Calculated properties

1. tetragonal TiWRe intermetallic (space group P4mm), (203) facet: r²SCAN surface formation energy 3.46 J m⁻²
2. tetragonal Zr₃Bi intermetallic (space group I4̄): r²SCAN enthalpy of formation -0.32 eV per atom